First-principles data

[r²SCAN with HSE06 band edges] β-Ga₂O₃, Se_{O}, on the 4i site with 3 Ga neighbours at a mean 1.91 Å, with the pure elements as reservoirs (remark: not checked against measurements): formation energy with Fermi level in mid gap = 4.42 eV, most stable charge with Fermi level in mid gap = 0.00 e